At the RPBE on rescaled rev-vdW-DF2 geometries level, one Mg atom filling a monovacancy 2.3 Å beneath the Pt(111) surface (remark: the same calculation in rev-vdW-DF2 missed its lab check on pure metals) shows a formation energy of substitutional Mg on the Pt site (referenced to the elemental solids) of -2.70 eV and a segregation energy relative to the equivalent site 4.6 Å below the surface (negative if this site is favored) of -0.23 eV.
According to r2SCAN+rVV10, a surface Si atom (bonded to 4 Ni, and to S of the adsorbate; level with the adsorbate-free surface's top heavy atom) beside reacted MeSH (split into CH3S (on Si) and H (on Si)) on pristine NiSi(010) in the Pnma setting with b as the smallest lattice parameter (adsorbate coverage of 0.89 per nm²) (remark: the thin slab distorts; the surface is metastable, as it has a lower form; other products may be lower) has a shortest Si–Ni bond of 2.27 Å, a maximum Si–Ni bond length of 2.35 Å and a silicon–sulfur bond distance to the adsorbate of 2.33 Å.
According to r2SCAN-D4//ωB97X-D3(BJ), the gas-phase dissociative ionization e⁻ + SiPh → Si + Ph⁺ + 2 e⁻ (remark: not checked against measurements) has a thermochemical reaction threshold ΔE(0 K) of 11.62 eV.
At the r²SCAN level, an O atom (bonded to 2 Ga and 2 Zn at 1.88 to 2.23 Å) in amorphous GaZnO_x (Ga/Zn = 2/1) (no defects, quench #1) (remark: such values missed their lab check; a learned potential made the glass) shows a C_Q(¹⁷O) of -2.94 MHz and a quadrupolar asymmetry parameter η_Q of 0.28.
According to r²SCAN, a Zn atom (bonded to 4 O; 2.95 Å from the defect) at interstitial H (charge -1; as H on metal; nearest metals Zn at 1.7 Å, Ga at 1.8 Å, Zn at 2.7 Å, Ga at 2.9 Å and Zn at 3.0 Å) in non-crystalline InGaZnO₄ (remark: not checked against measurements; a learned potential made the glass; usually not the lowest form at this charge; without the cell's charged background, about 0.2 eV higher per unit of positive charge; with the core hole its sign may differ) has a ΔE_B(Zn 1s, initial state) with respect to the pristine-film Zn average of -0.05 eV and a Zn 1s binding energy shift without final-state effects, relative to the same atom in the absence of the defect of -0.10 eV.
At the RPBE//rev-vdW-DF2 level, the reaction MoCp2* + O* → Mo(Cp)* + cyclo[CH(O)CHCHCHCH]* on Mo(321) (remark: the barrier may be far too high, as the path may not begin at the reactant's lowest pose; only an estimate, as no saddle converged) shows an E_act vs. separately adsorbed reactants of 2.83 eV.
At the r²SCAN level, substitutional Sn on Si sites at the Σ11 (113)[11̄0] STGB in fluorite CoSi₂ (areal solute density 1.07 atoms/nm²) (remark: not checked against measurements) shows an E_seg (best site, relative to the matching site in bulk CoSi₂, negative if bound) of -0.94 eV.
According to ωB97M-V//ωB97X-D3(BJ), the gas-phase dissociative ionization e⁻ + Hf(OMe)4(NHMe2) → Hf(OMe)3(NHMe2) + OCH3⁺ (rearranged) + 2 e⁻ (remark: not checked against measurements) has a thermochemical reaction threshold ΔE(0 K) of 12.33 eV.
At the r2SCAN with spin–orbit coupling + Boltzmann transport with a constant mean free path level, Au₄Ca₃ (R3̄) (cell and coordinates from the r²SCAN meta-GGA) (remark: the same calculation in r2SCAN missed its lab check) shows an ordinary low-field Hall coefficient R_H for B ∥ a at 295 K (negative for electrons) of -1.42 ×10⁻¹⁰ m³/C, a weak-field ordinary Hall constant at 295 K for a c-axis field (positive if hole-like) of -2.71 ×10⁻¹⁰ m³/C and an orientationally averaged weak-field ordinary Hall coefficient at 295 K of -1.85 ×10⁻¹⁰ m³/C.
At the RPBE//rev-vdW-DF2 level, the surface reaction AlBr(ads) + H(ads) → Al(ads) + HBr(ads) on Al-terminated Al₃Ta(110) (remark: this method puts whole depositions too far uphill; the surface itself rearranges) shows a ΔE_r (each adsorbed species calculated separately) of 0.91 eV.
At the rev-vdW-DF2 level, the band of the bend of NH bonded to Hf and N (mixed with the twist of NH2 bonded to Hf and N; the higher in wavenumber of 2 such; one mode per cell) at the reacting site after the step O-HfCl3* + N2H4 → O-HfCl2(NHNH2)* + HCl (earlier: HfCl4 binds at O-H and loses Cl as HCl) on α-cristobalite SiO2(101) with 4.9 single silanols per nm² (1.6 nm² cell) (remark: not checked against measurements; the product may have lower forms) shows an infrared intensity per cell for polarization perpendicular to the surface of 5.0 km/mol.
According to r2SCAN-D4//ωB97X-D3(BJ), gaseous Co(acac)3 (name: tris(acetylacetonato)cobalt) (remark: not checked against measurements) has an ionisation energy (vertical) of 7.03 eV, an adiabatic ionization energy (AIE) of 7.14 eV, a vertical EA of 0.35 eV, an electron affinity (adiabatic) of 1.33 eV and an anion VDE of 2.66 eV.
According to r2SCAN+rVV10, the SiH₄ adsorption complex on clean Cu(100) (associative (non-dissociative) adsorption at 0.99 nm⁻²) (remark: at best metastable, as a reacted form is lower in r2SCAN+rVV10) has a sum of the net atomic Bader charges over the adsorbate of -0.11 e and a work function shift upon adsorption of -0.15 eV.
At the DD-r2SCAN level, cobalt in an interstitial position (Coᵢ) in zinc-blende Si₀.₅Ge₀.₅ (ordered alloy, total magnetic moment 2 μB for q = +1 and 3 μB for q = 0) (remark: such values missed their lab check) shows a vertical emission energy for radiative electron capture at charge state +1 of 0.16 eV, a vertical optical ionization energy, electron to the conduction band, initial charge state 0 of 0.19 eV, a vertical emission energy for radiative capture of a hole by the defect in charge state 0 of 0.91 eV and a vertical optical ionization energy, hole to the valence band, initial charge state +1 of 0.94 eV.
At the GGA-PBEsol level, Sb-doped wurtzite AlN with Sb on 25% of cation sites (zero pressure, one Al₃₆Sb₁₂N₄₈ SQS) (remark: not checked against measurements) shows an a of 3.254 Å and a cell length c of 5.181 Å.
According to r2SCAN+rVV10, wurtzite-structure Al₀.₇₅Sc₀.₂₅N with 6.25% anion-site occupancy by oxygen and 2.08% charge-compensating metal-site vacancies (zero pressure, one Al₃₅Sc₁₂N₄₅O₃ SQS) has an effective coordination number of oxygen of 2.8 and a d_mean(O), bond length of 1.873 Å.